1. rhombohedral MgZnHf2O6 (space group No. 146): GGA-PBE formation energy from the elements -2.83 eV per atom
2. trigonal Al2AsBi (space group No. 156): PET-OMat-S (machine-learned potential) formation energy from the elements -0.12 eV per atom
3. trigonal Co2RuSi6 (space group No. 164): GGA-PBE formation energy from the elements -0.39 eV per atom
4. Cr3Si-type Ti3Pt: GGA-PBEsol (remark: doubtful: it includes the strain energy of another functional's geometry) formation energy from the elements -0.68 eV per atom
5. AlB3N2As2 (space group P3m1): GGA-PBEsol formation energy from the elements -0.24 eV per atom
6. orthorhombic NbZrV2Si4 (space group No. 25): r²SCAN (remark: doubtful: it includes the strain energy of another functional's geometry) formation energy from the elements -0.35 eV per atom
7. TiGe (space group F-43m): LDA formation energy from the elements 0.48 eV per atom
8. cubic Ni4TiGeO8 (space group No. 216): PBE+U formation energy from the elements -1.96 eV per atom
9. monoclinic CdSn5O6 (space group No. 8): PBE+D3(BJ) formation energy from the elements -1.28 eV per atom
10. orthorhombic V2RhCoGe2 (space group No. 31): GGA-PBEsol formation energy from the elements -0.39 eV per atom
11. orthorhombic In3Al2Sb5 (space group No. 44): MACE-MPA-0 (machine-learned potential) formation energy from the elements -0.14 eV per atom
12. monoclinic Sc2YGa3N6 (space group No. 8): LDA (remark: doubtful: it includes the strain energy of another functional's geometry) formation energy from the elements -1.16 eV per atom
13. trigonal TlGaAlSb3 (space group No. 156): PET-MAD-S 1.6 (machine-learned potential) formation energy from the elements -0.12 eV per atom
14. tetragonal CdSnO2 (space group No. 99): r²SCAN (remark: doubtful: it includes the strain energy of another functional's geometry) formation energy from the elements -1.14 eV per atom
15. orthorhombic ErTb2CoGe2 (space group No. 62): GGA-PBE formation energy from the elements -0.72 eV per atom
16. tetragonal GeGa2Se2Te2 (space group No. 119): PET-OMat-S (machine-learned potential) formation energy from the elements -0.15 eV per atom